| Formula | Functional | Remark | ΔE_rxn (species adsorbed separately) [eV] |
|---|---|---|---|
| HCN* → CN* + H* step on the Si-terminated PtSi(011) slab (axes b < a < c) | RPBE//rev-vdW-DF2 | not checked against measurements | -0.54 |